Simulation summary

formula; symmetry; system; method; result
orthorhombic Au2CdGeS4; Pmn21; +0.8% biaxial strain in the (100) plane; r2SCAN; "a 7.832 Å; lattice parameter b 7.258 Å; c lattice constant 6.640 Å; crystallographic density D_x 6.223 g/cc; average distance from each atom to its closest neighbor 2.298 Å; minimum distance from Cd to its nearest neighbors 2.543 Å"
orthorhombic Co5Al3; Cmmm; -; r2SCAN; magnetic moment per atom 0.7 μB/atom
tetragonal TiMnCo4Pb2; P4/nmm; -; v2-sregTM; "electronic density of states near the Fermi level (within about 0.4 eV) 0.383 states/eV per atom; spin polarization P close to the Fermi level 54.12 %; max. atomic spin moment m_s 3.368 Bohr magnetons"
tetragonal MgTaPtAu; P4/nmm; -; r2SCAN; electronic density of states near the Fermi level (within about 0.4 eV) 0.548 states/eV per atom